Simulation summary

Q: What does PET-OMat-S (machine-learned potential) give for Cr2Pt3 [I4/mmm] (remark: without LO-TO splitting)?
A: The highest optical phonon frequency at Γ is 277 1/cm.